Simulation summary

| crystal | symmetry | case | lab value | theory | remark | result |
|---|---|---|---|---|---|---|
| Mg2Cd2SSe3 | #156 | (11-20) plane strained biaxially by +2% | - | r2SCAN | - | a 4.280 Å; unit-cell edge length c 14.00 Å; crystal density 4.140 g/cm^3; mean nearest-neighbor separation 2.573 Å; min. Cd–1NN distance 2.581 Å; distance from cadmium to the furthest atom in its first coordination sphere 2.682 Å |
| TaNbMn | #74 | - | - | PBEsol | - | lowest zone-centre optic mode frequency (negative when imaginary) 76.10 cm⁻¹ |
| Hf2ZrS4Se2 | #156 | - | - | optPBE-vdW | - | harmonic mean of the directional hole effective masses 0.323 m0 |
| NaAcSbH | #187 | under uniaxial strain of -1% in the [0001] direction | - | PBEsol | - | ΔE vs. the undeformed cell 0.614 meV atom⁻¹; uniaxial stress (+ tensile, − compressive) -0.867 GPa |
| Y5Ge2O12 | C2/m | - | - | HSE06 | - | heat of formation -2.98 eV per atom |
| anatase (TiO2) | - | - | smallest direct gap = 3.5 eV (anatase) | GLLB-SC | - | computed minimum direct band gap 4.573 eV |
| CuO | #156 | - | - | HSE06 | doubtful: a missing or small moment may come from starting with too little spin, or none | density of states within about 0.4 eV of the Fermi energy 0.751 states/eV per atom |
| ordered Sn0.5Ge0.125Si0.375 | #160 | - | - | LDA | without LO-TO splitting | highest-frequency Γ mode without LO–TO splitting 452 cm⁻¹ |
| Li2TlPO4 | I-42m | - | - | HISS+SOC | - | lowest zone-centre optic mode frequency (negative when imaginary) 45.11 cm⁻¹ |
| CdZnSn2Sb4 | #82 | at 4.5 gigapascals | - | PET-OMat-S (machine-learned potential) | without LO-TO splitting | highest-frequency Γ mode without LO–TO splitting 209 cm⁻¹ |
| Zr8ZnCdGa2 | #89 | - | - | r2SCAN | - | density of states within about 0.4 eV of the Fermi energy 1.092 states/eV per atom; frequency of the highest optical mode at Γ in the computed cell 253.7 cm⁻¹; alloy formation enthalpy from the I422 parent compounds Zr4ZnGa and Zr4CdGa -0.256 meV atom⁻¹ |
| CaYTiPt2 | I-4m2 | - | - | r2SCAN | - | heat of formation -0.84 eV per atom |
| Hg2Zn2TeS3 | #8 | - | - | r²SCAN+D4 | - | computed energy band gap 0.00 eV |
| GaSb2O4Br | #123 | - | - | HSE06 | - | computed minimum direct band gap 2.591 eV; median ħω of optical transitions 6.942 eV |
| BaSiF6 | #225 | - | - | PBEsol | without LO-TO splitting | highest-frequency Γ mode without LO–TO splitting 699 cm⁻¹ |
| La3Zn2Ga | Cmmm | - | - | r2SCAN | - | atomic volume 26.6 Å³/atom |
| Pb2ScNbO6 | #123 | - | - | PBEsol | - | lowest zone-centre optic mode frequency (negative when imaginary) -194.4 cm⁻¹ |
| Cu2SiSe3 | Imm2 | at 1 GPa | - | HSEsol | doubtful | computed energy band gap 0.61 eV |
| zinc-blende GaAs | #216 | under uniaxial strain of +2.4% in the [111] direction | unstrained GaAs (zincblende, F-43m): a = 5.653 Å (table headed low temperature), density = 5.316 g/cm³ (300 K) | r2SCAN | - | a 5.698 Å; crystal density 5.195 g/cm^3; mean nearest-neighbor separation 2.459 Å; min. As–1NN distance 2.459 Å; distance from arsenic to the furthest atom in its first coordination sphere 2.492 Å; average transverse strain -0.387 % |
| LaLuS2 | #123 | - | - | HSE06 | without LO-TO splitting | highest-frequency Γ mode without LO–TO splitting 320 cm⁻¹ |
| Ta2TiSi3C6 | #156 | +1.2% shear deformation between [0001] and [11-20] | - | r2SCAN | - | computed energy band gap 0.00 eV |
| KLaO2 | #194 | - | - | LDA | - | K_0 78 GPa |
| GaAl2As2Sb | #119 | - | - | PBEsol | - | harmonic mean of the directional hole effective masses 0.154 m0; G_Hill 35.84 GPa; E_VRH 90.52 GPa; elastic stiffness coefficient c11 118.6 GPa; elastic stiffness coefficient c12 24.74 GPa |
| HgZnSSe | #25 | - | - | r2SCAN | - | lowest zone-centre optic mode frequency (negative when imaginary) 34.86 cm⁻¹; isotropic average of the lattice thermal conductivity tensor at 300 K 2.039 W m⁻¹ K⁻¹; isotopically pure lattice thermal conductivity κ_pure at 300 K, averaged over x, y and z 2.063 W m⁻¹ K⁻¹ |